crystal  space group  system  functional  remark  surface energy [J/m2]  expt.
Hf$_2$Ta$_3$  C2/m, #12  (100) face, 6.9 Å thick  PET-OMAD-S (machine-learned potential)  -  1.89  -
SnSiO$_4$  Cmmm, #65  (010) face, 6.4 Å thick  rev-vdW-DF2  doubtful: it includes the strain energy of another functional's geometry  1.21  -
MoFe2B4  Immm  (001) surface, 6.3 Å film  SevenNet-l3i5 (machine-learned potential)  -  2.43  -
Al  -  (001) face, 16.1 Å thick  MACE-MPA-0 (machine-learned potential)  -  1.00  Al (Fm-3m): mean surface energy = 0.98 J/m² (crystal-vapor)
tetragonal BaPbO$_3$  -  (100) face, 9.0 Å thick  PBE+D3  doubtful: it includes the strain energy of another functional's geometry  1.00  -
TiTaSi4  C2/m  (110) surface, 3.4 Å film  WC  doubtful: it includes the strain energy of another functional's geometry  2.26  -
rock-salt LaSe  Fm$\bar{3}$m, #225  (110) face, 12.8 Å thick  GGA-PBEsol  -  1.00  -
NiAs-type PdSb  -  (10$\bar{1}$0) face, 3.6 Å thick  MACE-MPA-0 (machine-learned potential)  -  0.53  -
alpha-MoSi2  I4/mmm  (001) surface, 11.7 Å film  LDA  doubtful: it includes the strain energy of another functional's geometry  2.77  -
Zr4CN  Cmmm  (100) surface, 7.6 Å film  SevenNet-l3i5 (machine-learned potential)  -  1.27  -
Hg$_3$SeTe$_2$  P3m1, #156  (11$\bar{2}$0) face, 4.5 Å thick  GGA-PBE  doubtful: it includes the strain energy of another functional's geometry  0.12  -
SnGeO$_4$  P2$_1$/c, #14  (010) face, 7.0 Å thick  rigid-ion Morse (force field)  -  2.08  -
FeNiB$_2$  P2$_1$/m, #11  (010) face, 10.6 Å thick  PET-OMat-S (machine-learned potential)  -  2.81  -
YNiC$_2$  Amm2, #38  (010) face, 4.5 Å thick  GGA-PBEsol  -  2.36  -
Cd$_2$P$_3$Cl  C2/c, #15  (001) face, 15.1 Å thick  SevenNet-l3i5+D3(BJ) (machine-learned potential)  -  0.66  -
hexagonal Na$_3$Bi  P6$_3$/mmc, #194  (0001) face, 14.0 Å thick  GGA-PBEsol  -  0.36  -